First-principles data

Q: What does derived from the RPA on formation and cohesion (on r2SCAN's orbitals) give for CrB in Cmcm?
A: The heat of formation per weight by the RPA is 1.474 kJ/g.

Task: estimate the optB86b-vdW result for LaInS2 in I41/amd.
Answer: net moment 0.0 μB/atom

Q: What does r²SCAN give for LiFe₃Pd₄Al₈ in R3̄m, rhombohedral?
A: The energy of formation is -0.6 eV/atom.

Q: What does r²SCAN give for AgCu₂AsS₄ in Pmn2₁, orthorhombic?
A: The energy of formation is -0.2 eV/atom.

Q: What does r²SCAN give for CsBaSi₂NH₆F₂₂ in P1, triclinic?
A: The shear modulus is 5 GPa and the Young's modulus is 13 GPa.

Q: What does r²SCAN give for KLiGe₂ in I4̄2d, tetragonal?
A: The volume is 28 Å³/atom.

Q: What does r2SCAN+U give for VO in P21212?
A: The energy of formation is -1.8 eV/atom.
In the lab, VO (Fm-3m) shows a formation enthalpy of -440 kJ/mol, or -2.3 eV/atom (298 K).

Q: What does r2SCAN+rVV10 give for ZrOSe in Pnma?
A: The bulk modulus is 103 GPa.